Simulation summary

[DFT (PBEsol)] triclinic CoCuCl3I (P1): mean density of states in a window of roughly ±0.4 eV centred on E_F = 0.725 states/eV per atom, spin polarization near E_F = -36.51 %, VRH shear modulus G = 5.29 GPa, Young's modulus (Voigt–Reuss–Hill average) = 12.71 GPa, largest atomic spin magnetic moment = 2.456 Bohr magnetons, Hill-averaged Poisson ratio = 0.200
[HISS] BaTiS4 (C2/c), (001) surface, 11.1 Å film: calculated energy band gap = 2.65 eV
[HSE06 hybrid DFT] A15 IrTi3 (Pm-3n), Re-on-Ti substitution (ReTi), 1 in 24: mean density of states in a window of roughly ±0.4 eV centred on E_F = 0.781 states/eV per atom
[r2SCAN meta-GGA] O3-NaTiS2 (R-3m), (11-20) surface, 3.5 Å film: mean nearest-neighbour distance = 2.466 Å, film thickness t from the outermost nuclear positions = 2.212 Å, shortest interatomic distance = 2.332 Å
[OFR2] rhombohedral Bi3Sc8AsTe4 (R-3m): mean density of states in a window of roughly ±0.4 eV centred on E_F = 0.546 states/eV per atom
[HSE06 hybrid DFT] Cd6S5Se (R3): calculated largest spacing between adjacent energy levels near the Fermi level = 2.043 eV, calculated HOMO-LUMO energy gap ΔE_HL = 2.043 eV
[WC] orthorhombic Al2In3N2P3 (010) (Imm2), 7.7 Å film (remark: doubtful: it includes the strain energy of another functional's geometry): surface energy per unit area = 0.99 J m-2
[HSE06 hybrid DFT] hexagonal Ti4SiC2S (P-6m2): mean density of states in a window of roughly ±0.2 eV centred on E_F = 0.311 states/eV per atom